methylated amorphous SiO2 (a model of SiOCH), with 2.8 Si-CH3 and 1.4 OH per nm², carrying the product of O-H* + RuCpEt(CO)2 → O-RuEt(CO)2* + CpH, H2 adsorbed, cell footprint 1.45 nm², gas pressure set to 10 Pa by transition-state theory on HSE06-D3(BJ)//r2SCAN+rVV10 (remark: not checked against measurements; one patch of a glass that a learned potential made; the adsorbed molecule has a nearly broken bond; the slab may have a lower form) -> log₁₀ of the equilibrium fractional surface coverage of the undissociated molecule at 250 °C, reactions excluded -10.1